Computed values

## MoO2Cl2* + BH2* → MoO2Cl* + BH2Cl* on Mo(111)
harmonic transition-state theory on rev-vdW-DF2 results
remark: this method missed its lab check on barriers; the saddle has no imaginary mode on a rigid slab; the barrier may be too low, as DFT didn't follow the whole path; the saddle is mainly another motion than the bond's breaking
log10(kf/s⁻¹) at 200 °C, per site at unit coverages: -3.6
log10(kf/s⁻¹) at 300 °C, per site at unit coverages: -0.6
log10(kf/s⁻¹) at 400 °C, per site at unit coverages: 1.5
log10 of the site-normalized backward rate constant in s⁻¹ at unit coverages, 300 °C: 3.7

## reaction PhEt* + O* → cyclo[C(CHCH3)CHCHCHCHCH]* + OH* on Ru(0001), PhEt: ethylbenzene
harmonic transition-state theory on rev-vdW-DF2 results
remark: this method missed its lab check on barriers; a lower path, on which other bonds change too, may exist
log10(kf/s⁻¹) at 200 °C, per site at unit coverages: -1.4
log10(kf/s⁻¹) at 300 °C, per site at unit coverages: 1.1
log10(kf/s⁻¹) at 400 °C, per site at unit coverages: 2.8
log10 of the site-normalized backward rate constant in s⁻¹ at unit coverages, 300 °C: 2.3